the gas-phase reaction HfEt4 + H2S → HfEt3(SH) + C2H6; ωB97M-V//PBE0-D3(BJ) (remark: not checked against measurements; the barrier from the reactants' complex may be much higher); ΔH^‡ at 298 K for one step, referenced to isolated reactants: 11.2 kJ mol⁻¹; ΔG^‡ at 298 K, 1 bar for one step, referenced to isolated reactants: 62 kJ mol⁻¹; ΔG^‡ at 500 K, 1 bar for one step, referenced to isolated reactants: 95 kJ mol⁻¹; ΔG^‡ at 700 K, 1 bar for one step, referenced to isolated reactants: 128 kJ mol⁻¹
AlCl₃ adsorbate on a (111) diamond face whose top carbon atoms each carry one hydrogen atom, associative (non-dissociative) adsorption at 1.14 nm⁻²; r2SCAN+rVV10; net QTAIM charge of the adsorbate: -0.03 e; vacuum energy level shift on adsorption: 0.55 eV
reaction Ru(dmbd)(CO)2* → Ru(CO)2* + dmbd* on Ru(0001), dmbd: 2,3-dimethylbutadiene; RPBE//rev-vdW-DF2 (remark: an earlier saddle may be higher; only an estimate, as no saddle converged); activation energy from the adsorbed reactant: 1.39 eV
beta-Si₃N₄ (0001) surface, 6.0 NH₂/nm² + 6.0 NH/nm², reaction N-AlMeCl* + NH3 → N-AlCl(NH2)* + CH4 (co-reactant's ligand exchange; following N-H* + AlMe2Cl → N-AlMeCl* + CH4; the grafted Al is bonded to one N and two NH2 of the surface), slab model with a 1.50 nm² lateral cell; HSE06-D3(BJ)//r2SCAN+rVV10 (remark: r2SCAN+rVV10 missed its lab check on barriers); activation energy from the adsorbed state: 1.49 eV; apparent barrier referenced to separated reactants: 1.09 eV; reverse barrier from an intermediate: 2.58 eV
H_i at the C54-TiSi₂(001)/TiN(111) CSL interface (Ti-terminated TiN), one solute atom in 1.38 nm², cells matched 7:19 at the surfaces, in-plane twist 4.2°, TiN strains -3.1% and -3.6%, abc setting ordered shortest to longest; RPBE (remark: not checked against measurements; an idealized interface, with no sites tried inside the TiN; the host has moments that may be an artifact; the interface was relaxed in a higher electronic state); segregation energy at the most stable site, relative to an interstitial site in bulk TiSi₂ (negative = favourable): -0.99 eV
gaseous ZrH; ωB97M-V//PBE0-D3(BJ) (remark: spin-orbit coupling is treated only roughly; a ground state's spin is unsure); multiplicity (2S + 1) of the ground state: 4
clean Cu(111), ordered monolayer of the phosphonic acid C11H23O3P (R-PO(OH)2 → RPO3H* + ½ H2, R = undec-10-enyl); optB88-vdW on rev-vdW-DF2 geometries (remark: not checked against measurements; a small difference, which magnifies errors); incremental reaction energy per added molecule (3.64 → 4.55 nm⁻², negative if exothermic): -2.8 eV; incremental reaction energy per added molecule (4.55 → 5.21 nm⁻², negative if exothermic): -2.5 eV
monoclinic ZrO2 (P21/c), Ca on Zr's site, net spin 1 μB at charge -1 and 0 μB at charge -2; DD-r2SCAN (remark: one charge is never the lowest (negative U); such barriers missed their lab check, and real ones can be far lower); classical activation energy for electron capture at charge -1, from the CC diagram: 2.26 eV
gas-phase reaction PbCl → Pb + Cl; PBE0-D3(BJ) (remark: spin-orbit coupling is treated only roughly); enthalpy of bond dissociation at 298 K: 310.9 kJ mol⁻¹; reaction entropy at 298 K and 1 bar: 79 J/(mol K)
zinc blende ZnO with Ca on 25% of the cation sites, stress-free, one quasi-random Zn36Ca12O48 cell; r2SCAN+rVV10 (remark: not checked against measurements); unit-cell dimension a: 4.683 Å
bare W(110), reaction SiH2(NEt2)2 → SiH2(NEt2)* + NEt2* (SiH2(NEt2)2 = bis(diethylamino)silane) at a full inhibitor layer of (dimethylamino)trimethylsilane (bound by SiMe3(NMe2) → SiC5H14N* + ½ H2; 2.0 per nm²), 1.48 nm² cell, gas at 10 Pa; transition-state theory on r2SCAN+rVV10 (remark: not checked against measurements; from a constrained structure, not a true saddle; other bonds change too; the inhibitors move aside, over an unknown barrier; the top may be a constrained point on the way into the layer; with estimated vibrations); log₁₀ of the net reaction rate per surface site (s⁻¹) at 150 °C, side reactions ignored: 0.8; log₁₀ of the net reaction rate per surface site (s⁻¹) at 250 °C, side reactions ignored: 0.0; log₁₀ of the net reaction rate per surface site (s⁻¹) at 350 °C, side reactions ignored: -0.6
exchange reaction HF + [SbF(OH)₅]⁻ ⇌ H₂O + [SbF₂(OH)₄]⁻ in aq. solution; ωB97M-V/C-PCM//B3LYP-D4 with no outer waters (remark: not checked against measurements, and ωB97M-V/SMD's mean absolute error on binding constants is 8.1 log units); base-10 logarithm of the equilibrium constant at 25 °C: 7.7